DFT results

ZrAlSb$_2$ [Amm2] / r2SCAN / plasma frequency: 4.24 eV / rms Fermi velocity: 7.66 ×10⁵ m/s / resistivity times mean free path: 23.3 ×10⁻¹⁶ Ω m² / lowest plasma frequency: 1.74 eV / highest plasma frequency: 5.31 eV / resistivity times mean free path along best axis: 16.1 ×10⁻¹⁶ Ω m²